DFT results

We ran LAK + Boltzmann transport on Mo/Si-terminated A15 Mo3Si(100) roughened by a half-monolayer strip of its own atoms between two straight steps (about 14.7 Å between adjacent steps, 143 Å² simulation cell area) (remark: the same calculation in r2SCAN missed its lab check on pure metals) and found that its 1 − p, with p the Fuchs specularity parameter (0 for specular reflection) is 0.515, its one surface's contribution to (ρ − ρ_0)d in a thick film, averaged over all current directions is 10.38 μΩ cm nm, its product of film thickness and extra resistivity from each surface of a thick film, in the [010] direction along the step edges is 4.04 μΩ cm nm and its single-surface contribution to Δρ·d in a thick film with [001] current transverse to the steps is 16.76 μΩ cm nm.
We ran r2SCAN+rVV10 on polar orthorhombic ZrO2 with Ce substituting for 6.25% of the cations ((001) film, +2% biaxial strain, Zr30Ce2O64 SQS cell, single domain, axis 1 = long axis, axis 3 ∥ P (fluorite reference)) (remark: not checked against measurements) and found that its piezoelectric stress coefficient e33 is -2.37 C m⁻², its piezoelectric stress coefficient e31 is -2.97 C m⁻², its piezoelectric stress coefficient e32 is -2.23 C m⁻², its piezoelectric stress coefficient e15 is -0.51 C m⁻² and its piezoelectric stress coefficient e24 is 0.57 C m⁻².
When gaseous InH(NMe2) (name: (dimethylamido)hydridoindium) is calculated with binary-encounter-Bethe (BEB) theory on Hartree-Fock orbitals with an ωB97M-V threshold (remark: not checked against measurements), the total ionization cross section at an incident electron energy of 8 eV is 0.0709 Å², the total ionization cross section at an incident electron energy of 10 eV is 0.592 Å², the total ionization cross section at an incident electron energy of 12 eV is 1.28 Å², the total ionization cross section at an incident electron energy of 15 eV is 2.54 Å², the total ionization cross section at an incident electron energy of 20 eV is 5.12 Å² and the total ionization cross section at an incident electron energy of 30 eV is 8.72 Å².
We ran RPBE//r2SCAN+rVV10 on the reaction H* + H* → H2(g) (recombinative desorption) at neighbouring atoms of two dimers in one row (Si-H and Si-H) on H-terminated Si(001)-(2×1) with one Ge atom in the nearest equivalent surface site not bonded to the reaction site (slab model with a 2.36 nm² lateral cell) (remark: not checked against measurements) and found that its E_rxn to fully separated products is 2.09 eV, its E_rxn, adsorbed final state, no desorption is 2.11 eV and its E_des of the gaseous product is -0.02 eV.
We ran r2SCAN+rVV10 on polar o-HfO2 with 3.12% of the cations replaced by Ca and 1.56% of the O sites left vacant as compensation ((001) film, biaxial strain ε = -1%, one quasi-random cation arrangement in a Hf31CaO63 cell) and found that its density ρ is 10.404 g/cm^3 and its effective IR-active phonon frequency is 318 cm-1.
We ran r2SCAN-D4/SMD//B3LYP-D4 on the aqueous cleavage of the Sn-O bond of Sn(OH)3-OSn(OH)2CH3 (a cluster model of a tin-oxo resist) by H2O2 (keeping its O-O bond) (3 further explicit waters, etchant at 1 mol/L, a path on which the metal first binds the new group) (remark: this method missed its lab check; in ωB97M-V/SMD it lies below a neighboring minimum, so is no barrier from that side; includes the metal's uptake of water; the metal may hold too few waters; forms with a further bridge, which can be much lower, were left out) and found that its free energy of the third transition state (Sn-O bond breaking) with respect to the isolated reactants at 25 °C is -21.2 kJ mol⁻¹.
When F on Sb's site in zinc-blende GaSb (F-43m) (neutral, F relaxed off the site, like an interstitial beside a vacancy, 1e20 defects/cm³) is calculated with PBEsol (partly with r2SCAN force constants) + T-matrix and Boltzmann transport (remark: the same calculation in r2SCAN missed its lab check; from a small supercell, whose images affect the defect strongly; the host's gap nearly or wholly closes in this functional; sensitive to a small gap between the defect's levels), the κ_L at 200 K is 13.3 W m-1 K-1, the κ_L at 400 K is 8.35 W m-1 K-1 and the κ_L at 600 K is 6.13 W m-1 K-1.
We ran ωB97M-V//ωB97X-D3(BJ) on gaseous GaMe2(tBu) (name: (tert-butyl)dimethylgallium) and found that its vertical ionization potential is 8.45 eV.
When a single gas-phase pair of neutral Mn and Os atoms (lowest-lying state found, unrestricted orbitals) is calculated with scalar-relativistic r2SCAN, the net number of unpaired electrons at 1.3 Å is 3, the net number of unpaired electrons at 1.4 Å is 3, the net number of unpaired electrons at 1.5 Å is 3, the net number of unpaired electrons at 1.6 Å is 3 and the net number of unpaired electrons at 1.8 Å is 3.
When the reaction Mo(N(CH3)2)2* + H* → Mo(N(CH3)2)* + HN(CH3)2* on Mo/N-terminated β-Mo2N(001) is calculated with optB88-vdW//rev-vdW-DF2 (remark: this method puts whole depositions too far uphill), the reaction energy with each species adsorbed separately is 0.97 eV.
We ran r2SCAN ΔSCF on a pair made of an aluminum substitutional on hafnium and an aluminum substitutional on hafnium in baddeleyite-type HfO2 (charge 0, atom: Al with 6 O at 1.83 to 2.20 Å, part of the defect) (remark: such values missed their lab check, which had only other elements) and found that its Al 2p core-level binding energy shift relative to substitutional Al on the Hf site in charge state -1 is -0.44 eV, its initial-state contribution to the Al 2p core-level shift relative to substitutional Al on the Hf site in charge state -1 is -0.50 eV and its final-state component of the Al 2p CLS (vs. Al_Hf with q = -1) is 0.06 eV.
We ran r2SCAN meta-GGA on an O atom (bonded to 3 Ga at 1.85 to 1.99 Å) in InGaZnO4 quenched into the amorphous state at 270 K ps⁻¹ (defect-free, melt-quenched sample 6) (remark: such values missed their lab check; a learned potential made the glass) and found that its ¹⁷O NMR quadrupolar coupling parameter C_Q is 3.86 MHz and its EFG asymmetry parameter η is 0.55.
We ran rev-vdW-DF2 on one Pt atom filling a single Ru vacancy 2.1 Å beneath the Al/Ru-terminated (110) facet of RuAl and found that its Pt z-coordinate relative to the top atoms of the clean slab (positive towards vacuum) is -2.13 Å, its shift of Pt from its lattice site is 0.02 Å, its closest platinum–aluminum contact distance is 2.62 Å, its closest platinum–ruthenium contact distance is 2.96 Å, its atoms-in-molecules (AIM) charge of platinum is -2.03 e and its maximal displacement magnitude among host atoms is 0.07 Å.
When an indium substitutional on titanium in tetragonal PbTiO3 is calculated with r2SCAN with HSE06 band edges (remark: a further charge may be stable; this method missed its lab check), the only stable charge state is -1 e.
When the aqueous conversion of [Sn(C2O4)(H2O)2] (seesaw, singlet, ligand bound by 2 carboxyl O) to [Sn(C2O4)(H2O)3] (square pyramidal, singlet, ligand bound by 2 carboxyl O) (balanced by liquid water; ligand, in any protonation state: oxalate) is calculated with ωB97M-V/SMD//B3LYP-D4 with 12 explicit outer waters and a learned potential's vibrations (remark: not checked against measurements; unsure by about 10 kJ/mol), the standard Gibbs energy change (ΔG°, 25 °C) is 12.0 kJ mol⁻¹.
We ran HSE06 ΔSCF on r2SCAN geometries on Si on C's site next to a vacancy of C in 4H-SiC (P63mc) (4H polytype, charge +2, on the C site with 4 Si at 1.89 Å, atom: C with 4 Si at 1.81 to 1.94 Å, 3.1 Å from the defect) (remark: such values missed their lab check) and found that its C 1s BE shift referenced to the same crystallographic site in the pristine host is 1.10 eV and its C 1s core-level binding energy shift relative to the average over C sites in the perfect crystal is 1.08 eV.
We ran ωB97M-V/SMD//B3LYP-D4 on the aq. reaction producing H2O + Ge(OH)(GeH3)(SiH3)(OSiH3) from H2O2 + Ge(OH)(GeH3)(SiH3)2 (in pure water, 1 M undissociated molecules, continuum solvation only) (remark: checked against only a few measurements) and found that its free-energy change ΔG from reactants to products at 25 °C is -443.5 kJ mol⁻¹ and its ΔE_rxn (electronic) is -457.5 kJ mol⁻¹.
We ran harmonic transition-state theory on r2SCAN+rVV10//rev-vdW-DF2 on the reaction Ir(MeCp)(chd)* + O* → Ir(chd)* + cyclo[C(CH3)(O)CHCHCHCH]* on Ir(211) (chd: 1,3-cyclohexadiene) (remark: the same calculation in rev-vdW-DF2 missed its lab check on barriers; the saddle is only one stage's, and another may be higher; a much lower path may exist; DFT didn't follow the whole path) and found that its log10(k_f/s⁻¹) at 200 °C, per site at unit coverages is -31.9, its log10(k_f/s⁻¹) at 300 °C, per site at unit coverages is -23.9, its log10(k_f/s⁻¹) at 400 °C, per site at unit coverages is -18.3 and its log10 of the reverse reaction rate per site in s⁻¹ at unit coverages and 300 °C is -27.7.
We ran r2SCAN meta-GGA on the bcc Mo(110) / 7.2 C atoms per nm² / hcp Ru(0001) junction (stack order bottom → top, 14:15 coincidence-lattice match, strained by at most 1.4%, twist angle 11° between consecutive crystals' close-packed rows) (remark: an idealized interface; a lower structure may exist) and found that its mean Bader charge of the interlayer's C atoms is -1.50 e, its shortest carbon-molybdenum distance is 2.02 Å and its shortest carbon-ruthenium distance is 3.12 Å.
When α-PbO2-type TiO2 with 1 Mg for Ti and 2 F for O in 8 formula units (lowest arrangement found, stress-free) is calculated with HSE06 on r2SCAN+rVV10 geometries (remark: the same calculation in r2SCAN+rVV10 missed its lab check; these methods wrongly put other TiO2 phases below rutile; the α-PbO2-type cell's phonons weren't tested), the energy with the rutile phase taken as zero is 20.4 meV per formula unit.
When the reaction Ir(CH2CHCH2)* → Ir* + CH2CHCH2* on Si-terminated IrSi(011) (axes b < a < c) is calculated with r2SCAN+rVV10//rev-vdW-DF2 (remark: the same calculation in rev-vdW-DF2 missed its lab check; the surface itself rearranges; the barrier may be far too high, as the path may not begin at the reactant's lowest pose), the activation energy from the adsorbed reactant is 1.80 eV.
When a single gas-phase pair of neutral Cd and Tl atoms (lowest-energy state found, with respect to the isolated atoms) is calculated with scalar-relativistic r2SCAN (remark: not checked against measurements), the interaction energy at a separation of 0.4 Å is 8535.0 eV, the interaction energy at a separation of 0.45 Å is 5963.7 eV, the interaction energy at a separation of 0.5 Å is 4311.9 eV, the interaction energy at a separation of 0.6 Å is 2418.9 eV, the interaction energy at a separation of 0.7 Å is 1401.9 eV and the interaction energy at a separation of 0.8 Å is 834.8 eV.
We ran r2SCAN meta-GGA on interstitial O next to interstitial O in HfZrO4 (Pc) (polar orthorhombic phase, Hf and Zr in alternate (001) planes, charge +2, on the O site with 2 Hf at 2.04 to 2.13 Å and 1 Zr at 2.17 Å and the O site with 2 Zr at 2.04 to 2.16 Å and 1 Hf at 2.13 Å) (remark: such values missed their lab check, which had only other elements; the frozen core may make Hf's shifts 10 to 20% too large) and found that its Hf 4f E_B(defective) − E_B(pristine) in the initial-state picture for an atom 2.3 Å from the defect centre is 0.19 eV and its Hf 4f E_B(defective) − E_B(pristine) in the initial-state picture for an atom 2.4 Å from the defect centre is 0.34 eV.
We ran HSE06 at r2SCAN's lattice on interstitial carbon in α-quartz SiO2 (charge -1, C1 symmetry, local vibrational mode: the highest of 2, mainly a stretch of O-C) (remark: its lab check passed, but had no case like this) and found that its harmonic vibrational wavenumber is 1362 cm-1.